Calculated properties

formula; system; theory; remark; result
adsorbed CHCHCC on Al/Ir-terminated IrAl(110); -; optB88-vdW//rev-vdW-DF2; the same calculation in rev-vdW-DF2 missed its lab check; E_f (vs. CH4(g), H2(g)) 5.53 eV
F interstitial in 2:1:2 (In:Ga:Zn) amorphous In-Ga-Zn oxide; fluoride site at q = -1, F–In bond lengths 2.14 and 2.19 Å, Fermi level at the CBM, referenced to ½F2; HSE06; "a learned potential made the glass; not checked against measurements; one site in one model"; defect formation energy, q = -1 -3.17 eV
substitutional Cl on the O site in amorphous Ga-Zn-O (Ga:Zn = 1:2); fourfold O site in the pristine host with Ga at 1.92 Å and Zn at 1.96, 1.99 and 2.09 Å, E_F = E_C, ½Cl2 and ½O2 as references; HISS; "a learned potential made the glass; not checked against measurements; one site in one model; includes a lasting rearrangement of the glass"; "defect formation energy, q = +1 1.59 eV; defect formation energy, q = -1 2.32 eV"
Co(cyclo[C(CHCH3)CHCHCHCH])(ads) on cobalt (0001); -; r2SCAN+rVV10//rev-vdW-DF2; the same calculation in rev-vdW-DF2 missed its lab check; formation energy relative to Co(s), CH4(g) and H2(g) 7.62 eV
nitrogen incorporated in place of oxygen in a low-density amorphous InGaZnO4 network (mass density 5.53 g/cm³); O site with d(O–Ga) = 1.90 Å, d(O–Zn) = 2.02, 2.12 Å and d(O–In) = 2.11 Å in the defect-free cell, ε_F at CBM, μ = ½E(N2) and ½E(O2); HSE06; "a learned potential made the glass; not checked against measurements, and a related check on crystals missed; a single hole may be bound too weakly; one site in one model"; defect formation energy, q = 0 4.95 eV
NH2 adsorbed on Mo(110) precovered with 1.7 (CH3)3CN per nm²; 1.75 nm² cell; RPBE//rev-vdW-DF2; the same calculation in rev-vdW-DF2 missed its lab check on clean surfaces; E_f (vs. NH3(g), H2(g)) -0.74 eV
fluorine substituting for oxygen in amorphous indium gallium zinc oxide (In:Ga:Zn = 1:3:6); host O site with Ga/Zn/Zn/In neighbours originally at 1.85/1.96/2.05/2.63 Å, E_F at CB minimum, w.r.t. ½F2 and ½O2; r2SCAN; "a learned potential made the glass; not checked against measurements; one site in one model"; "defect formation energy, q = +1 -0.69 eV; defect formation energy, q = -1 0.51 eV"
near-interface Si vacancy in a pseudomorphic Si0.75Ge0.25/Si(001) heterostructure; 3.4 Å into the Si from interface 1, at a site bonded to 4 Si, Fermi level at the VBM of Si0.75Ge0.25, against Si; r2SCAN; "one site in one model; not checked against measurements"; "formation energy (q = +2) 4.44 eV; formation energy (q = +1) 4.18 eV; formation energy (q = -1) 4.29 eV; formation energy (q = -2) 4.69 eV"
interstitial O in amorphous In-Ga-Zn oxide (In:Ga:Zn = 2:3:1); at a site where it rests at charge 0 as a peroxide ion, with O bonded to Ga at 1.91 Å, In at 2.13 Å, and O bonded to Zn at 2.05 Å, In at 2.25 Å, In at 2.62 Å, Fermi level at the conduction band minimum, against ½O2; DD-PBE0; "a learned potential made the glass; not checked against measurements, and a related check on crystals missed; a single hole may be bound too weakly; one site in one model"; defect formation energy, q = -1 -0.05 eV
F on O's site in amorphous In-Ga-Zn oxide (In:Ga:Zn = 3:1:1); at an O site originally bonded to In at 2.10 Å, In at 2.18 Å, In at 2.23 Å, In at 2.40 Å, Fermi level at the conduction band minimum, against ½F2 and ½O2; r2SCAN; "a learned potential made the glass; not checked against measurements; one site in one model; in a larger cell the conduction band may take its electrons"; defect formation energy, q = -1 1.68 eV
nitrogen substituting for oxygen in amorphous indium gallium zinc oxide (In:Ga:Zn = 1:2:1); at an O site with original bond lengths of 1.84 and 1.87 Å (Ga–O) and 2.33 Å (Zn–O), E_F at the CBM, relative to ½N2 and ½O2; HISS; "a learned potential made the glass; not checked against measurements, and a related check on crystals missed; a single hole may be bound too weakly; one site in one model"; defect formation energy, q = 0 4.53 eV
CH3CNC adsorbed on Ru(10-15); -; optB88-vdW//rev-vdW-DF2; the same calculation in rev-vdW-DF2 missed its lab check; energy of formation from CH4(g), NH3(g) and H2(g) 2.73 eV
CH3CH(CH3)NH surface species on a NiSi2(111) slab with silicon termination; -; RPBE//rev-vdW-DF2; the same calculation in rev-vdW-DF2 missed its lab check; energy of formation from CH4(g), NH3(g) and H2(g) 2.16 eV
Cl on O's site in amorphous Ga-Zn oxide (Ga:Zn = 5:1); at an O site originally bonded to Ga at 1.87 Å, Ga at 1.93 Å, Ga at 1.95 Å, Fermi level at the conduction band minimum, against ½Cl2 and ½O2; HSE06 (relaxed in HSE06); "a learned potential made the glass; not checked against measurements; one site in one model; includes a lasting rearrangement of the glass"; "defect formation energy, q = +1 3.31 eV; defect formation energy, q = -1 3.29 eV"
Cl on O's site in amorphous In-Ga-Zn oxide (In:Ga:Zn = 1:3:2); at an O site originally bonded to Ga at 1.89 Å, Zn at 1.99 Å, Zn at 1.99 Å, Zn at 2.00 Å, Fermi level at the conduction band minimum, against ½Cl2 and ½O2; HSE06 (relaxed in HSE06); "a learned potential made the glass; not checked against measurements; one site in one model; includes a lasting rearrangement of the glass"; defect formation energy, q = +1 2.11 eV
self-trapped holes (a peroxide at charge +2) in amorphous In-Ga oxide (In:Ga = 1:2); on atoms within a few Å of an O site at the top of the valence band, originally bonded to Ga at 1.87 Å, In at 2.02 Å, In at 2.05 Å, Fermi level at the conduction band minimum, against the perfect film; HISS; "a learned potential made the glass; not checked against measurements, and a related check on crystals missed; one site in one model"; defect formation energy, q = +2 3.90 eV
interstitial F in amorphous In-Ga-Zn oxide (In:Ga:Zn = 10:1:1); mean over 3 sites with 2 In + 1 Zn around the defect's anion, Fermi level at the conduction band minimum, against ½F2; HSE06; "a learned potential made the glass; not checked against measurements"; defect formation energy, q = -1 -2.78 eV
SiF adsorbed on Si-terminated MnP-type RhSi(011) (axes b < a < c); -; rev-vdW-DF2; this method missed its lab check; energy of formation from HF(g), SiH4(g) and H2(g) -1.85 eV
SiF3 adsorbed on Ir(111); -; optB88-vdW//rev-vdW-DF2; the same calculation in rev-vdW-DF2 missed its lab check; energy of formation from HF(g), SiH4(g) and H2(g) -5.33 eV
PH2/Rh(211); -; r2SCAN+rVV10//rev-vdW-DF2; "the same calculation in rev-vdW-DF2 missed its lab check; some starts fell apart, so it may be short-lived; the slab's lower magnetic state isn't used"; E_f (vs. PH3(g), H2(g)) -2.35 eV
SiH2N(C(CH3)(NCH3))(CH3) adsorbed on Si-terminated IrSi(011) (axes b < a < c); -; RPBE//rev-vdW-DF2; the same calculation in rev-vdW-DF2 missed its lab check; formation energy (gas-phase reference states: CH4, NH3, SiH4, H2) 3.58 eV
chain-C6 adsorbed on Al-terminated Al3Ta(110); chain-C6: a chain of bare carbon atoms; RPBE//rev-vdW-DF2; the same calculation in rev-vdW-DF2 missed its lab check; E_f (vs. CH4(g), H2(g)) 12.84 eV
CH3NCH on δ-Ni2Si(100), Ni-terminated, in the b < a < c axis setting; -; RPBE//rev-vdW-DF2; the same calculation in rev-vdW-DF2 missed its lab check; energy of formation from CH4(g), NH3(g) and H2(g) 2.80 eV
substitutional F on the O site in amorphous In-Zn-O (In:Zn = 2:1); O site with nearest neighbors before doping at 2.11, 2.14, 2.16 Å (In) and 2.39 Å (Zn), E_C − E_F = 0, energies referred to ½F2 and ½O2; HISS; "a learned potential made the glass; not checked against measurements; one site in one model"; defect formation energy, q = +1 -1.80 eV
SiI2N(C(CH3)(NCH(CH3)2))(CH(CH3)2) adsorbed on the mixed Ni/Si termination of NiSi(111); -; optB88-vdW//rev-vdW-DF2; the same calculation in rev-vdW-DF2 missed its lab check; formation energy relative to CH4(g), NH3(g), SiH4(g), HI(g) and H2(g) 2.19 eV
adsorbed SiF3 on the Ru/Si-terminated (110) surface of CsCl-type RuSi; -; RPBE//rev-vdW-DF2; the same calculation in rev-vdW-DF2 missed its lab check; energy of formation from HF(g), SiH4(g) and H2(g) -3.97 eV
MoH2 adsorbed on Si-terminated tetragonal MoSi2(112); -; rev-vdW-DF2; this method missed its lab check; reaction energy for formation from Mo(s) and H2(g) -0.17 eV
SiBrCl/C54-TiSi2(131) (Si/Ti-terminated, axis convention a < b < c); -; r2SCAN+rVV10//rev-vdW-DF2; "the same calculation in rev-vdW-DF2 missed its lab check; some starts fell apart, so it may be short-lived"; formation energy (gas-phase reference states: HCl, SiH4, HBr, H2) -3.91 eV
an O vacancy near the interface of amorphous Al2O3 on amorphous InGaZn4O7; 5.0 Å into the amorphous InGaZn4O7 from interface 1, at a site bonded to 1 Ga + 3 Zn, Fermi level at the VBM of amorphous InGaZn4O7, against O2 molecules; r2SCAN; "one site in one model; includes a wider rearrangement of the stack; a lower structure may be missing; not checked against measurements"; formation energy (q = +2) 1.23 eV
Si(CH3)3 adsorbed on Cu(111); -; RPBE//rev-vdW-DF2; the same calculation in rev-vdW-DF2 missed its lab check; energy of formation from CH4(g), SiH4(g) and H2(g) 1.42 eV
SiI3 adsorbate on the CoSi(100) slab with mixed Co–Si termination and a pre-existing O adlayer of 7.7 atoms/nm²; lateral cell area: 1.17 nm²; RPBE//rev-vdW-DF2; "the same calculation in rev-vdW-DF2 missed its lab check on clean surfaces; the surface itself rearranges; the layer rearranges into a lower form than its reference; the layer has a lower arrangement that the search missed"; energy of formation from HI(g), SiH4(g) and H2(g) -2.73 eV
Al(acac) adsorbed on Al/Co-terminated CoAl(110); acac: acetylacetonate; RPBE//rev-vdW-DF2; the same calculation in rev-vdW-DF2 missed its lab check; formation energy referenced to solid Al and gas-phase CH4, H2O and H2 3.67 eV